Computed values

Calculations on the Cl-S pair (Clᵢ–S(Si)) in elemental silicon-I (charge 0, spin 1/2, about Cs symmetry, nucleus: S with 2 Si at 2.18 Å, part of the defect, 3.28 Å from the atom with the most spin) with PBEsol on HSE06 geometries yield an atomic spin population (Voronoi partitioning) of 0.020 electrons.

With DFT-HSE06, we obtain for the Ta interstitial in monoclinic hafnium(IV) oxide (charge 0, spin 1/2, about C1 symmetry, nucleus: Ta with 6 O at 2.07 to 2.35 Å and 3 Hf at 2.60 to 2.83 Å, part of the defect and with the most spin) an atomic spin population (Voronoi partitioning) of 0.368 electrons, a s-projected spin magnetization within the atom's PAW sphere of 0.100 electrons, a p-projected spin magnetization within the atom's PAW sphere of 0.012 electrons, a d-projected spin magnetization within the atom's PAW sphere of 0.271 electrons and a f-orbital spin population in the atom's PAW sphere of 0.003 electrons.